DFT results

## GaAlN2, (110) slab, ~10 Å thick ({100} of the parent cubic lattice), outermost Al replaced by Y
HSE06@PBE results
calculated minimum direct energy gap: 1.761 eV

## GaTe [R3m], sheet, 1 layer
LDA results
electron effective mass m*: 0.26 mₑ

## CsAs4F13 [No. 82]
r²SCAN+D3(BJ) results
calculated widest band gap in the vicinity of the Fermi level: 5.854 eV
calculated energy gap between occupied and unoccupied states: 5.854 eV

## TaNb [Cmme], (010) surface, 7.0 Å film
PW91 results
DOS within ~0.2 eV of EF: 1.429 states/eV per atom

## Si2GeN4 [No. 11], (010) slab, 7.4 Å slab
SCAN results
IP: 6.1 eV

## Ta2WMoN4 [No. 187], substitutional Pb impurity at the W site (PbW), on 1 of 4 sublattice sites
PBEsol results
remark: doubtful: it includes the strain energy of another functional's geometry
ΔE_sub: 6.6 eV

## BaMnO3 [P63mc], neutral Mn vacancy, 30-atom cell
PBEsol results
average displacement of first-nearest-neighbor atoms away from the defect site: 0.192 Å
displacement d_max of the most displaced host atom: 0.315 Å

## Be4TeSe3 [No. 215]
PET-MAD-S 1.6+D3(BJ) (machine-learned potential) results
alloy formation enthalpy from the F-43m parent compounds BeTe and BeSe: 31.80 meV/atom

## Ca3LaSi8 [P-4m2], neutral O interstitial, 24-atom cell, from the pure elements
PW91 results
remark: doubtful: it includes the strain energy of another functional's geometry
defect formation enthalpy ΔHf: -3.1 eV

## Pd2Si [No. 62], substitutional Cd impurity at the Pd site (CdPd) (4-fold site), on 1 of 16 sublattice sites
r2SCAN results
ΔE_sub: 2.6 eV

## K3Ta2NbO9 [No. 123], neutral missing Ta atom (VTa), supercell of 30 atoms
PBEsol results
remark: doubtful: the moment doesn't fit the electron count, so bands are partly filled on this k-mesh
net μ_spin per cell: 0.824 μB
maximum local spin moment: 0.259 μB

## stishovite (SiO2) [No. 136], (001) slab, 5.4 Å slab
r²SCAN+D3(BJ)-ATM results
IP: 8.3 eV
observed: SiO2 (amorphous): ionisation energy 9.4 eV